compound, symmetry, case, method, remark, result
α-Al2O3, "R-3c, rhombohedral", (C_Al + C_Al) complex, PBE0, C_Al–C_Al(-4) may not be converged, transition level ε(-2/-4) measured from the VBM 6.42 eV
Rb5LiO2Te, "P4/mmm, tetragonal", point defect Mg_Li, r2SCAN+rVV10 with HSE06 band edges, -, ZPL for capture of a valence-band hole (initial charge state 0) 1.18 eV; reorganisation energy λ for hole capture by a centre of charge 0 0.45 eV; average phonon energy for hole capture in charge state 0 36 meV; lower bound on the HR factor for hole capture at charge 0 12.5; classical activation barrier to radiationless hole capture at a centre of charge 0 0.30 eV; luminescence band maximum for radiative capture of a hole by the defect with charge 0 0.73 eV
Sr2CaTeO6, P21/c, "(001) surface, ending in 2 O over CaTe, from the bulk band edges", DFT (r2SCAN), -, E_vac − E_CBM 1.61 eV
Si2Te2I, "P-1, triclinic", -, r2SCAN+rVV10, -, mean atomic volume 35.5 Å^3/atom
Cs4Mg3H10, "Cmce, orthorhombic", "point defect Li_i, assuming phase equilibrium with the bulk decomposition products", r2SCAN with HSE06 band edges, further charges may be stable, ΔE_f(q = +1) with the Fermi energy at the VBM -1.91 eV
orthorhombic YF3, -, "Ca hopping between interstitial positions, doubly positive", DFT (r2SCAN), -, migration energy (E_m) parallel to [0 1 0] 0.88 eV; upper bound on the 3D migration barrier 1.85 eV
InGaZnO4, "P2/m, monoclinic", "(Sn_Ga + Sn_Ga) complex, compositionally ordered alloy", DFT (r2SCAN), -, lowest energy found at a separation of 4.51 Å relative to the nearest-neighbor pair (charge state +2) -0.15 eV; lowest energy found at a separation of 4.61 Å relative to the nearest-neighbor pair (charge state +2) -0.16 eV
Sc4AsS2, "Cmcm, orthorhombic", -, DFT (r2SCAN), -, formation energy from the elements -1.68 eV per atom
La3MgAlS7, "P63, hexagonal", point defect Zr_La, r2SCAN with HSE06 band edges, -, transition level ε(+1/0) measured from the VBM 2.26 eV; transition level ε(+1/0) measured down from the CBM 1.11 eV; transition level ε(0/-1) measured from the VBM 3.00 eV; transition level ε(0/-1) measured down from the CBM 0.37 eV
Fe3Al2Si4, "Cmcm, orthorhombic", "(001) face, half a plane of FeSi2 termination above Fe", DFT (r2SCAN), -, WF 4.68 eV
Ni5Pt2, "C2/m, monoclinic", "(31-1) face, Ni5Pt2 termination above Ni5Pt2", DFT (r2SCAN), -, local moment on the platinum atoms nearest the surface 0.32 μB; local moment on the nickel atoms nearest the surface 0.96 μB
K2LiInAs2, "Cmce, orthorhombic", "point defect H_i, at the defect's most favorable μ limit", r2SCAN+rVV10 with HSE06 band edges, -, ΔE_f(q = +1) with the Fermi energy at the VBM 0.67 eV; ΔE_f(q = -1) with the Fermi energy at the VBM 2.78 eV
Cu2GaAlTe4, I-4, "(101) surface, ending in Cu over Te, Cu, Te and Al, from the bulk band edges", r2SCAN+rVV10, -, E_vac − E_CBM 3.88 eV
CaSb2F8, "C2/m, monoclinic", "(110) face, F termination above F and Sb, from the bulk band edges", hybrid DFT (HSE06), -, VBM depth below vacuum 7.77 eV
BaSrPt, "P3m1, trigonal", -, r2SCAN+rVV10, -, calculated band-gap energy 0.00 eV
Si2.222Te0.778N4, P1, random alloy, DFT (r2SCAN), "The cell didn't keep the structure that is given, since its atoms moved up to 2.0 Å from their sites and the atoms of one kind of site moved 0.86 Å together, so its values are those of a distorted form", formation energy from the elements -0.52 eV per atom